{"formula": "As-doped 4H-SiC (P6₃mc, 1.3×10²¹ cm⁻³, 2.78% of Si sites substituted)", "case": "periodic array of neutral dopants, site beside 4 C (quasi-cubic), at the undoped r2SCAN lattice, site symmetry 3m, no spin-orbit coupling", "xc": "DFT (r2SCAN)", "remark": "not checked against measurements; another form is close in energy, and other methods may prefer it", "Fermi level above the conduction band edge (undoped host with as many electrons in jellium) [eV]": 0.379}
{"formula": "an antiparallel bilayer of HfSe2 sliding from AbC AcB to AbC BaC stacking", "case": "sites lettered from the bottom, anions in capitals", "xc": "rev-vdW-DF2", "remark": "not checked against measurements; sensitive to the choice of valence shells", "energy of a shear domain wall (Frenkel-Kontorova model) [eV/nm]": 0.644, "energy of a tensile domain wall (Frenkel-Kontorova model) [eV/nm]": 1.007, "width of a tensile domain wall (Frenkel-Kontorova model) [nm]": 6.96}
{"formula": "Al3 Ru2", "sg": "I4/mmm", "case": "disorder due to antisite defects, long-range order parameter 0.00, where 1 is ordered and 0 random", "xc": "DFT (PBEsol)", "remark": "the lattice partly rebuilt itself on relaxing; a cell changed shape, which a film might not allow", "typical distance from Ru to the nearest Ru [Å]": 2.70, "typical distance from Ru to the nearest Al [Å]": 2.50, "typical distance from Al to the nearest Al [Å]": 2.63}
{"formula": "Si impurity in a Σ3 [1-10](112) symmetric tilt boundary of FCC Ir", "case": "substituting for Ir, 1.38 solute atoms per nm²", "xc": "LAK + Landauer transport", "remark": "the same calculation in r2SCAN missed its lab check on pure metals' clean boundaries; may not be converged", "specific resistance added to the clean boundary's [fΩ m²]": 0.072, "specific resistance [fΩ m²]": 0.675, "mean electron reflection probability [%]": 57.0, "Landauer conductance per area [×10¹⁵ S/m²]": 0.8434}
{"formula": "H-covered Si(111) with one adatom bound to each topmost Si", "case": "etch step (*Si)GeI3 → *SiI + GeI2(g) (GeI2 leaving), 1.15 nm² cell", "xc": "r2SCAN+rVV10", "change in the cell's outward dipole (at the transition state, from the surface before the step) [e Å]": -0.15, "Hirshfeld charge of the reacting Si atom (at the transition state) [e]": 0.07, "Hirshfeld charge of the reacting Ge atom (at the transition state) [e]": 0.15, "Hirshfeld charge of the reacting I atom (at the transition state) [e]": 0.01, "change in the cell's outward dipole (after the step, with any gaseous product gone, from the surface before the step) [e Å]": 0.22}
{"formula": "intermediate in the aqueous cleavage of the Si-Si bond of SiH2(OH)-SiH2CH3 (a cluster model of carbon-doped silicon) by OH⁻", "case": "3 further explicit waters, etchant at 1 mol/L, associative path; at this point: adduct", "xc": "ωB97M-V/SMD//B3LYP-D4", "Si-Si Wiberg bond order (bond to the leaving group)": 0.92, "intrinsic atomic orbital charge on the central Si [e]": 0.87, "intrinsic atomic orbital charge on the leaving Si [e]": 0.51}
{"formula": "the gas-phase reaction In(NEt2) → InH + EtN=CHMe", "xc": "transition-state theory on ωB97M-V//PBE0-D3(BJ)", "remark": "not checked against measurements; the saddle lies below the separated products", "log10 of the high-pressure rate constant in s⁻¹ (200 °C)": 0.5, "log10 of the high-pressure rate constant in s⁻¹ (300 °C)": 2.9, "log10 of the high-pressure rate constant in s⁻¹ (400 °C)": 4.5}
{"formula": "H_O in low-density a-InGaZnO4 (5.24 g/cm³)", "case": "charge 0, with H bonded to Ga at 1.64 Å, Ga at 1.84 Å, and 2.65 Å from the nearest O", "xc": "DFT (r2SCAN)", "remark": "a learned potential made the glass", "Bader charge of H [e]": -0.47}
{"formula": "gas-phase ion-pair formation e⁻ + Sn(vinyl)2 → Sn(vinyl)⁺ + C2H3⁻ + e⁻", "xc": "ωB97M-V//ωB97X-D3(BJ)", "remark": "not checked against measurements", "thermochemical threshold energy at 0 K [eV]": 8.79}
{"formula": "the transition state for diffusion of O into the Si-terminated TaSi2(10-12) surface", "case": "1.0 O atoms/nm², between its most stable site up to 2.15 Å deep and that 2.15 to 4.3 Å deep", "xc": "rev-vdW-DF2", "height of O above the clean surface's top atoms [Å]": -2.85, "distance from O to the nearest Si [Å]": 1.70, "distance from O to the nearest Ta [Å]": 2.01, "Bader charge of O [e]": -1.43}
{"formula": "gas-phase dissociative ionization e⁻ + MoCp2Br2 → MoCp2Br + Br⁺ + 2 e⁻", "xc": "ωB97M-V//ωB97X-D3(BJ)", "remark": "not checked against measurements", "thermochemical threshold energy at 0 K [eV]": 13.98}
{"formula": "amorphous In-Ga-Zn oxide (In:Ga:Zn = 2:1:1)", "case": "metal atom (of those within 4 Å) whose 1s level changes most at an O vacancy (charge +2)", "xc": "HSE06 ΔSCF on r2SCAN geometries", "remark": "not checked against measurements; a learned potential made the glass; without the cell's charged background, about 0.2 eV higher per unit of positive charge; some sites include a lasting rearrangement of the glass", "core-level In 3d binding-energy shift (relative to its element's mean in the defect-free film, mean over the 6 sites where it's bonded to 4 O) [eV]": 0.65, "core-level In 3d binding-energy shift (relative to its element's mean in the defect-free film, mean over the 5 sites where it's bonded to 5 O) [eV]": 0.50}
{"formula": "decomposition of surface-bound MoO2(C2H5)I to surface-bound MoO2(C2H4)I and hydrogen adatom on Mo(110)", "xc": "harmonic transition-state theory on rev-vdW-DF2", "remark": "this method missed its lab check on barriers", "log10 of the forward rate constant in s⁻¹ (200 °C)": 7.9, "log10 of the forward rate constant in s⁻¹ (300 °C)": 8.7, "log10 of the forward rate constant in s⁻¹ (400 °C)": 9.2, "log10 of the backward rate constant in s⁻¹ (300 °C, per site at unit coverages)": 2.8}
{"formula": "transfer of one CH3CH(CH2)CH3 ligand from adsorbed Ir(CH3CH(CH2)CH3)F5 onto the Al/Ir-terminated IrAl(110) surface to leave adsorbed IrF5", "xc": "harmonic transition-state theory on rev-vdW-DF2", "remark": "this method missed its lab check on barriers; a bond is so stretched that an adsorbate may be little more than its pieces; the barrier may be far too high, as the path may not begin at the reactant's lowest pose; only an estimate, as no saddle converged", "log10 of the forward rate constant in s⁻¹ (200 °C)": 7.0, "log10 of the forward rate constant in s⁻¹ (300 °C)": 7.9, "log10 of the forward rate constant in s⁻¹ (400 °C)": 8.6}
{"formula": "substrate-free ultrathin HfO2 film (polar orthorhombic Pmn21 parent phase, (011) orientation, 3 cation layers)", "case": "indexed on a 3.4 × 5.1 × 3.8 Å cell, bare, faces named by its polarization as cut", "xc": "r2SCAN on r2SCAN+rVV10 geometries", "remark": "not checked against measurements; the film left that phase as it relaxed, and what it became depends on the search", "excess energy per surface area (mean of both faces, relative to the crystal) [J/m²]": 1.063, "energy relative to the bulk monoclinic (P21/c) phase [meV per cation]": 605.3, "vacuum level at the polarization's positive face minus that at its negative face [eV]": 0.00}
{"formula": "decomposition of surface-bound CH3CCH2 to surface-bound CH2CCH2 and hydrogen adatom on Cu(111)", "xc": "r2SCAN+rVV10//rev-vdW-DF2", "remark": "the same calculation in rev-vdW-DF2 missed its lab check", "activation barrier from the adsorbed reactant [eV]": 0.95}
{"formula": "2H-calcium digermanide", "case": "r2SCAN structure", "xc": "LAK", "mean Fermi velocity [×10⁵ m/s]": 4.96}
{"formula": "low quartz (silica)", "case": "point defect Ir(i), net spin 2 μB at charge +1 and 1 μB at charge 0, in a metastable form at charge +1", "xc": "DFT (r2SCAN)", "remark": "such values missed their lab check", "relaxation energy (charge +1, from the geometry of charge 0) [eV]": 1.60, "Huang Rhys factor (charge +1, from the geometry of charge 0)": 65, "effective phonon energy (charge +1, along the +1/0 configuration coordinate) [meV]": 20, "relaxation energy (charge 0, from the geometry of charge +1) [eV]": 1.97, "Huang Rhys factor (charge 0, from the geometry of charge +1)": 78, "effective phonon energy (charge 0, along the +1/0 configuration coordinate) [meV]": 22}
{"formula": "H–I bond cleavage in adsorbed HI, leaving H* and I*, on tetragonal WSi2(112) with Si termination", "xc": "r2SCAN+rVV10//rev-vdW-DF2", "remark": "the same calculation in rev-vdW-DF2 missed its lab check; the top lies below the separated reactants or products", "activation barrier from the adsorbed reactant [eV]": -0.03, "energy of the transition state relative to the gas-phase reactant [eV]": -0.38}
{"formula": "the gas-phase ion-pair formation e⁻ + B(CF3)Cl2 → BCl2⁺ + CF3⁻ + e⁻", "xc": "B2GP-PLYP-D3(BJ)//ωB97X-D3(BJ)", "remark": "not checked against measurements", "thermochemical threshold energy at 0 K [eV]": 9.85}
{"formula": "C2H5 adsorbed on the Al-terminated RuAl(100) surface precovered with 9.3 Al atoms/nm²", "case": "1.07 nm² cell", "xc": "optB88-vdW//rev-vdW-DF2", "remark": "the same calculation in rev-vdW-DF2 missed its lab check on clean surfaces", "formation energy (against CH4(g) and H2(g)) [eV]": 0.83, "change in adsorption energy from the clean surface (positive if weaker) [eV]": 0.16}
{"formula": "the reaction AlH2(iPr-amd)* → AlH2* + iPr-amd* on Al/Co-terminated CoAl(110)", "case": "iPr-amd: N,N'-diisopropylacetamidinate", "xc": "optB88-vdW//rev-vdW-DF2", "remark": "this method puts whole depositions too far uphill", "reaction energy (each species adsorbed separately) [eV]": 1.23}
{"formula": "the gas-phase dissociation MoCl3(PMe3) → MoCl3 + PMe3", "xc": "B2GP-PLYP-D3(BJ)//ωB97X-D3(BJ)", "remark": "not checked against measurements; a ground state's spin is unsure", "bond dissociation energy at 0 K [eV]": 1.62}
{"formula": "gas-phase reaction SnH3(NHMe) → SnH3 + NHMe", "xc": "ωB97M-V//PBE0-D3(BJ)", "remark": "not checked against measurements", "bond dissociation enthalpy at 298 K [kJ/mol]": 273.8, "Gibbs energy of reaction at 298 K and 1 bar [kJ/mol]": 227, "Gibbs energy of reaction at 500 K and 1 bar [kJ/mol]": 195, "Gibbs energy of reaction at 700 K and 1 bar [kJ/mol]": 164}
{"formula": "B-niobium(V) oxide", "case": "point defect Al(Nb)", "xc": "DD-RSH-CAM", "remark": "a further charge may be stable", "highest stable charge [e]": 0.00, "lowest stable charge [e]": -2}
{"formula": "CH3C(CH2)CH3 on Ru(10-11)", "xc": "RPBE//rev-vdW-DF2", "remark": "the same calculation in rev-vdW-DF2 missed its lab check", "adsorption energy (negative if bound) [eV]": -0.35, "formation energy (against CH4(g) and H2(g)) [eV]": 3.33}
{"formula": "clean tungsten (110) surface", "case": "tetrakis(tert-butoxo)hafnium adsorbed on a full inhibitor layer of butylphosphonic acid (bound by BuPO3H2 → PC4H10O3* + ½ H2; 5.4 per nm²), less one molecule per cell,, 1.48 nm² cell", "xc": "rev-vdW-DF2//r2SCAN+rVV10", "remark": "not checked against measurements; the reference layer relaxed to a lower form", "molecular adsorption energy (negative if bound) [eV]": -0.68}
{"formula": "HCl adsorbed on the silicon-terminated (021) face of the C49 polymorph of TiSi2 (a axis shortest, b axis longest)", "xc": "rev-vdW-DF2", "zero-point energy change on adsorption [eV]": 0.02, "net Bader charge on the adsorbate [e]": -0.10, "work function change on adsorption (one adsorbate per 1.36 nm²) [eV]": 0.31, "highest harmonic wavenumber of the adsorbate [cm-1]": 2332}
{"formula": "Ba-doped anatase TiO2 with 2 Ba substituting for Ti and 2 oxygen vacancies per 8 formula units", "case": "lowest arrangement found, stress-free, space group P-1, the ideal anatase cell's axes a ≤ b", "xc": "DFT (PBEsol)", "remark": "not checked against measurements; the anatase cell is probably only metastable", "mean Born effective charge of O along a [e]": -2.57, "mean Born effective charge of O along b [e]": -2.23, "mean Born effective charge of O along c [e]": -2.60}
{"formula": "solid Co(C12H13)2 (C12H13 has SMILES Cc1cc2c(C)ccc(C)[c-]2c1)", "case": "molecular crystal, space group P-1, 1 formula unit per primitive cell", "xc": "r2SCAN-D4//rev-vdW-DF2", "remark": "the same calculation in rev-vdW-DF2 missed its lab check on differences between like compounds", "static sublimation energy (no vibrations) [kJ/mol]": 113.7, "sublimation enthalpy at 298 K (estimated as the static energy minus 2RT) [kJ/mol]": 108.8, "D4 dispersion part of the static sublimation energy [kJ/mol]": 79.4}
{"formula": "peroxo species hosting self-trapped holes (charge state +2) in amorphous In-Ga-Zn-O (cation composition 2:1:2)", "case": "on atoms within a few Å of an O site at the top of the valence band, originally bonded to Ga at 1.90 Å, Zn at 1.94 Å, Zn at 2.04 Å, In at 2.11 Å, Fermi level at the conduction band minimum, against the perfect film", "xc": "DFT (r2SCAN)", "remark": "a learned potential made the glass; not checked against measurements, and a related check on crystals missed; one site in one model; includes a lasting rearrangement of the glass; the holes would rather be in the valence band", "formation energy (charge +2) [eV]": 2.84}
{"formula": "amorphous Si4O5N2", "case": "one CH4 molecule, at one cell's lowest site, centred 3.24 Å from the nearest atom of the undisturbed glass, closest contact H to O 2.46 Å, at rest", "xc": "r2SCAN+rVV10", "remark": "a learned potential made the glass", "harmonic wavenumber of the guest with the glass held still (13th highest mode) [cm-1]": 130, "harmonic wavenumber of the guest with the glass held still (14th highest mode) [cm-1]": 110, "harmonic wavenumber of the guest with the glass held still (15th highest mode) [cm-1]": 80}